DFT results

- Ti$_{10}$MnSb$_5$ (No. 97): r²SCAN titanium 3d occupation number per atom 3.0, Ti 3d-band center vs. E$_F$ (occupied states) -1.44 eV, manganese 3d occupation number per atom 5.7, Mn 3d-band center vs. E$_F$ (occupied states) -2.61 eV, antimony 5s occupation number per atom 1.5, Sb 5s-band center vs. E$_F$ (occupied states) -10.49 eV
- Sr2Zn5Si (Cmcm): r²SCAN mean atoms-in-molecules (AIM) basin volume for Sr 18.8 Å3, mean atoms-in-molecules (AIM) basin volume for Zn 20.0 Å3, mean atoms-in-molecules (AIM) basin volume for Si 30.1 Å3